Sc2Co3Ga (P-3m1), (10-12) surface by RPBE (remark: on (10−12), next to Co and Sc, at a higher saddle than the lowest, with the bond at 1.81 Å) → transition-state energy for splitting N2 in RPBE -0.60 eV
(100) Hf₃UC₄ surface (Cmmm) by RPBE (remark: on the UHfC2 side of (100), next to C, Hf and U, at a higher saddle than the lowest, with the bond at 1.86 Å) → transition-state energy for splitting N2 in RPBE 1.05 eV
(112) ordered LaGe₀.₅Si₁.₅ surface (Imm2) by RPBE (remark: on the Si side of (112), next to La and Si, at a higher saddle than the lowest, with the bond at 1.34 Å) → transition-state energy for splitting N2 in RPBE 1.48 eV